DFT results

Q: What does r2SCAN give for BaCdZn [#44]?
A: The ΔH<sub>f</sub> is -0.28 eV per atom.